Computed values

Calculations on free carriers (electrons) in InAlSe₂ (I4/mcm) with HSE06 + SOC yield a Seebeck coefficient at 300 K and a carrier concentration of 1e+18 cm⁻³ of 2 μV K⁻¹, a Seebeck coefficient at 300 K and a carrier concentration of 1e+19 cm⁻³ of 2 μV K⁻¹ and a Seebeck coefficient at 300 K and a carrier concentration of 1e+20 cm⁻³ of -10 μV K⁻¹.

Calculations on In2CrF6 (P-1) with r2SCAN+U yield a mean phonon frequency ⟨ω⟩ for In atoms of 144 1/cm, a mean phonon frequency ⟨ω⟩ for Cr atoms of 237 1/cm and a mean phonon frequency ⟨ω⟩ for F atoms of 271 1/cm.

With r2SCAN, we obtain for Mg₂InTaO₆ (R3) a largest component of the Pockels tensor of 5.67 pm/V, a max. electro-optic FOM (n³r) of 43.7 pm/V and a maximum n³r/ε with ε along the applied field of 2.49 pm/V.

Calculations on BaZnTe₂O₇ (Ama2) (T/K = 600) with r2SCAN yield a κL along a in a single 100 nm grain of 2.3 W m⁻¹ K⁻¹, a b-axis κph within one 100 nm crystallite of 0.83 W m⁻¹ K⁻¹ and a grain-interior phonon thermal conductivity parallel to c at 100 nm grain size of 1.7 W m⁻¹ K⁻¹.

Calculations on HfPN₃ (C2/c) (T/K = 300) with r2SCAN yield an ω at 50% κph accumulation of 66 1/cm and an ω at 90% κph accumulation of 322 1/cm.

With HSE06, we obtain for the Al 2p3/2 XPS peak of In₃AlAs₄ (P4̄3m) a core-level binding energy referenced to the VBM of 72.93 eV.

Calculations on SrVO₃ (P1̄) (T/K = 600) with r2SCAN+U yield a median mean free path (MFP) of heat-conducting phonons of 2.6 nm, a median phonon group velocity (heat-carrying modes) of 2.6 km/s and a median relaxation time of heat-carrying phonons of 0.87 ps.

Experimentally, IrPS (pyrite type) has a density of 9.4 g/cm³ (298 K, X-ray density). With r2SCAN, we obtain for IrPS (P2₁3) an E_hull of 14 meV per atom, a cohesive energy (E_coh) of 5.36 eV atom⁻¹, a density of 9.31 g/cm^3 and a formation energy with SOC of -0.861 eV atom⁻¹.

With r2SCAN, we obtain for SrCu₂GeS₄ (P3₂21) a strongest IR peak position of 401 1/cm, an integrated IR intensity (strongest peak) of 276 km/mol, a total intensity of the IR-active modes of 1741 km/mol and a maximum polar-mode LO frequency ωLO of 413 1/cm.

With r2SCAN+rVV10, we obtain for MgAs₂Te₄ (R3̄m) a cell volume per atom of 27.9 A^3/atom.

With r2SCAN, we obtain for RbK₂GdV₂O₈ (P3̄m1) a calculated Eg of 3.77 eV.

Calculations on ZrNF (P21/c) (at 300 K) with r2SCAN yield a median group velocity vg of the heat carriers in the direction of maximum thermal conductivity of 3.1 km/s and a median lifetime of heat-carrying phonons along the direction of highest thermal conductivity of 2.6 ps.

With r2SCAN+rVV10 and r2SCAN, we obtain for Bi₂TeSe₂ (R3m) an electron–LO-phonon coupling constant αe of 0.428, an electron polaron binding energy of 7.4 meV, an electron polaron effective mass of 0.17 mₑ, a Fröhlich electron-phonon coupling parameter for holes of 0.589, a polaron binding energy for holes of 10 meV and an effective mass of the hole polaron of 0.35 mₑ.

Calculations on electrons in Rb2NaBiF6 (Fm-3m) with r2SCAN + SOC yield a largest ratio of power factor to scattering time at 300 K of 8.0 ×10¹⁰ W/(m K² s), a largest ratio of power factor to scattering time at 600 K of 12 ×10¹⁰ W/(m K² s) and a largest ratio of power factor to scattering time at 900 K of 11 ×10¹⁰ W/(m K² s).

Calculations on TcO2 (P21/c) with r2SCAN yield a F_vib including zero-point energy at 50 K of 76 meV per atom, a F_vib including zero-point energy at 100 K of 75 meV per atom, a F_vib including zero-point energy at 200 K of 69 meV per atom, a F_vib including zero-point energy at 298 K of 56 meV per atom, a F_vib including zero-point energy at 600 K of -17 meV per atom and a F_vib including zero-point energy at 1000 K of -169 meV per atom.

Calculations on anhydrite (anhydrous calcium sulfate) with r2SCAN yield a strongest IR peak position of 1089 1/cm, an integrated IR intensity (strongest peak) of 934 km/mol, a total intensity of the IR-active modes of 3594 km/mol and a maximum polar-mode LO frequency ωLO of 1240 1/cm.

Calculations on ilmenite-type zinc tin trioxide (R3̄) with r2SCAN yield a largest phonon frequency in the Brillouin zone of 650 1/cm, a highest long-wavelength LO phonon frequency ωLO of 649 1/cm, a phonon band centre of 344 1/cm, a θD (from mean phonon frequency) of 660 K, a widest gap in the phonon density of states of 24 1/cm and a phonon zero-point energy EZP of 64.0 meV per atom.

Calculations on Mn(BF₄)F (C2/c) with r2SCAN+U yield a nearest-neighbour B–F distance of 1.40 angstrom and a nearest-neighbour Mn–F distance of 1.98 angstrom.

Calculations on Li₈TaO₆ (P1̄) with r2SCAN yield an atomization energy per atom with SOC of 4.66 eV atom⁻¹.

With r2SCAN, we obtain for melilite-type Pr₂Be₂GeO₇ (T/K = 300) a κL along a in a single 100 nm grain of 4.3 W m⁻¹ K⁻¹, a b-axis κph within one 100 nm crystallite of 4.3 W m⁻¹ K⁻¹ and a grain-interior phonon thermal conductivity parallel to c at 100 nm grain size of 3.9 W m⁻¹ K⁻¹.

Calculations on AlPSe₄ (P4̄2c) (T/K = 300) with r2SCAN+rVV10 yield a 3rd-order/2nd-order force ratio in percent for thermal displacements with classical statistics of 17, a percent of heat-carrying phonon scattering due to four-phonon processes of 17 and a percentage of lattice thermal conductivity from wave-like tunnelling of 10.

Calculations on PtSnS₄ (P2/m) with HSE06 + SOC yield a ni(900 K) of 2.9e+15 cm⁻³.

Calculations on Cu₂InO₄ (I4₁/a) with r2SCAN yield an rms vibrational amplitude of copper along a single axis at T = 0 K of 0.037 angstrom, an rms vibrational amplitude of indium along a single axis at T = 0 K of 0.034 angstrom and an rms vibrational amplitude of oxygen along a single axis at T = 0 K of 0.053 angstrom.

Calculations on Th₂N₂Te (I4/mmm) (T/K = 300) with r2SCAN yield a median mean free path (MFP) of heat-conducting phonons of 20 nm, a median phonon group velocity (heat-carrying modes) of 2.2 km/s and a median relaxation time of heat-carrying phonons of 12 ps.